Simulation summary

1. LuFe2Co(11-26) surface (R-3m): r2SCAN electron work function 3.70 eV
2. ZrMn4Al8(100) surface (I4/mmm): r2SCAN surface energy σ 1.55 J/m^2
3. Ga4SnC4 (P63mc): HSE06 calculated smallest direct gap 1.91 eV, calculated Eg (with SOC) 1.35 eV
4. Mn5Fe3(001) surface (Cmmm), slab: large: r2SCAN r²SCAN ΔE_ads(N) -2.19 eV, r²SCAN ΔE_ads(O) -1.64 eV, difference in adsorption energies (N minus O) at the r²SCAN level -0.546 eV
5. Ba4Ag4Ge2Te9(110) surface (Pbam): r2SCAN surface energy σ 0.38 J/m^2
6. RaTiO3 (R3m): HSE06 calculated band gap Eg 4.55 eV
7. ordered ZnGe0.125Si0.875Sb0.5As1.5 (P1): r2SCANh V/N 22.9 Å³/atom
8. Ca2SnO4 (Pbam): HSE06 with spin-orbit coupling where it matters, at 300 K electron density-of-states effective mass (HSE06) 0.39 m0